Computed values

V2Ru3Ir3 in R-3m, no. 166 was studied in DFT-r2SCAN, where its volume equals 13.6 Å³/atom.